- SnGe5S3Te3 [P1, #1], Li_Ge defect (site 3 of 5), 1/10 substitution: PET-OMat-S (machine-learned potential) (remark: doubtful: it relaxed to a cell whose proportions differ from the given one's by over 8%) ΔE_sub -1.77 eV
- LaRh2P2 [Fmmm, #69], As_P defect (4-fold site), 1/12 substitution: r2SCAN ΔE_sub 0.64 eV
- TaFeGe [P6_3mc, #186], Mo_Ta defect, 1/12 substitution: r²SCAN+rVV10 (remark: doubtful: it includes the strain energy of another functional's geometry) ΔE_sub 0.81 eV
- TiFeP [P-62m, #189], S_P defect (next to 3 Fe and 6 Ti), 1/9 substitution: PBEsol ΔE_sub 0.34 eV
- Li4Sr3Ge2N6 [C2/m], C substituting for N (5-fold site), 1 in 18: HSE06 ΔE_sub 3.03 eV
- HfZr2TiTe8 [P2/m, #10], Sb_Te defect (next to 1 Ti and 2 Zr), 1/16 substitution: optB86b-vdW (remark: doubtful: it includes the strain energy of another functional's geometry) ΔE_sub 1.13 eV
- indium(III) nitride (InN), Na_In defect, 1/24 substitution: PET-OMat-S+D3(BJ) (machine-learned potential) ΔE_sub 2.53 eV
- Cr2AgS4 [I4_1/amd, #141], Zn_Ag defect, 1/4 substitution: HSE06 (remark: doubtful: it includes the strain energy of another functional's geometry) ΔE_sub -2.22 eV
- YSc2N3 [Cmcm, #63], As_N defect (next to 2 Sc and 3 Y), 1/18 substitution: r2SCAN ΔE_sub 3.38 eV
- In3SnBi [P-1, #2], Pb_Sn defect, 1/6 substitution: r2SCAN ΔE_sub -0.18 eV
- Ti3SiN2 [P6_3/mmc, #194], Ge_Si defect, 1/8 substitution: HSE06 ΔE_sub 0.16 eV
- WMo2S3Se3 [P3m1], V substituting for Mo (next to 3 S and 3 Se), 1 in 8: HSE06+D3(BJ) ΔE_sub 0.04 eV
- AgCu2Al5 [Cm], Ga substituting for Al (next to 3 Ag, 5 Al and 5 Cu), 1 in 15: LDA (remark: doubtful: it includes the strain energy of another functional's geometry) ΔE_sub 0.29 eV
- Hf2Ti2BiSb [I4mm, #107], Cd_Sb defect, 1/5 substitution: r²SCAN+D3(BJ)-ATM+SOC (remark: doubtful: it includes the strain energy of another functional's geometry) ΔE_sub 2.09 eV
- Pt9In2Bi [P4/mmm, #123], Sb_Bi defect, 1/4 substitution: r2SCAN ΔE_sub -0.67 eV
- SrMg9Ag2 [P6/mmm], Pb substituting for Ag, 1 in 12: PET-OMat-S (machine-learned potential) ΔE_sub 0.37 eV
- PtNiCu2 [I4/mmm, #139], Pd_Ni defect, 1/8 substitution: PET-OMat-S (machine-learned potential) ΔE_sub -0.12 eV
- Zr4ZnInC2 [P-6m2, #187], Ga_Zn defect, 1/4 substitution: SevenNet-l3i5 (machine-learned potential) ΔE_sub -0.69 eV
- K2Pb2AsSb [P3m1, #156], Se_Sb defect, 1/4 substitution: HSE06 (remark: doubtful: it includes the strain energy of another functional's geometry) ΔE_sub -0.51 eV
- Sr2Pt4AlGe3 [P-4m2, #115], Si_Ge defect (4-fold site), 1/12 substitution: OFR2 (remark: doubtful: it includes the strain energy of another functional's geometry) ΔE_sub -0.27 eV
- Sr3Mg2 [P4/mbm, #127], Ba_Sr defect (4-fold site), 1/18 substitution: HSE06 ΔE_sub 0.02 eV
- V6FeIr [Pm-3, #200], Mn_Fe defect, 1/4 substitution: r²SCAN-L (remark: doubtful: it includes the strain energy of another functional's geometry) ΔE_sub -0.03 eV
- Au2CuIn2Sn [P-4m2, #115], Pb_In defect (4-fold site), 1/8 substitution: optB86b-vdW (remark: doubtful: it includes the strain energy of another functional's geometry) ΔE_sub 0.42 eV
- Mn5Si3-type Y5Si3, Cd_Si defect, 1/18 substitution: PET-MAD-S 1.6 (machine-learned potential) ΔE_sub 1.69 eV